Simulation summary

Formula & Space group & Method & Remark & Mean distance between the Mn site and its first-shell neighbors [angstrom] \\
\hline
ScCuMn2S4 & P4/mmm & DFT-PBE & doubtful & 2.060 \\